First-principles data

1. CuSnS2 (P4mm), sheet, 2 layers: rev-vdW-DF2 (remark: doubtful) N(E) within ~0.2 eV of EF 0.413 states/eV per atom
2. tetragonal Al1 V2 Zn1 (P4/mmm), (110) facet, film thickness 3.7 Å: PBEsol (remark: doubtful) N(E) within ~0.2 eV of EF 0.633 states/eV per atom
3. eta2-AlCu, (100) facet, film thickness 6.0 Å: PBE N(E) within ~0.2 eV of EF 0.438 states/eV per atom
4. B27 TiSi, (010) facet, film thickness 3.6 Å: PBEsol N(E) within ~0.2 eV of EF 0.865 states/eV per atom
5. trigonal S2 Ti1 (P-3m1), 2D slab, 3-layer slab: PBE+D3(BJ) (remark: doubtful) N(E) within ~0.2 eV of EF 0.150 states/eV per atom
6. tetragonal Gd1 P2 Pd2 (I4/mmm): PBE (remark: doubtful) N(E) within ~0.2 eV of EF 0.356 states/eV per atom, spin polarisation near the Fermi level -17.55 %
7. IrSi2 (Fm-3m), (111) surface, 6.6 Å film: PBEsol N(E) within ~0.2 eV of EF 0.501 states/eV per atom
8. β-brass (CuZn) (Pm-3m): PBE N(E) within ~0.2 eV of EF 0.252 states/eV per atom, mean Fermi speed 12.85 10⁵ m/s
9. hexagonal Nb1 Se1 Te1 (P6_3mc): rev-vdW-DF2 N(E) within ~0.2 eV of EF 1.018 states/eV per atom
10. monoclinic Ag1 Al3 (C2/m), (001) facet, film thickness 4.8 Å: PBEsol N(E) within ~0.2 eV of EF 0.366 states/eV per atom
11. tetragonal Hf1 N2 Ti1 (P4/mmm): PBE N(E) within ~0.2 eV of EF 0.415 states/eV per atom, mean Fermi speed 7.323 10⁵ m/s
12. tetragonal Ag1 Ge1 Zr1 (I4/mmm), (001) facet, film thickness 7.2 Å: PBEsol N(E) within ~0.2 eV of EF 0.373 states/eV per atom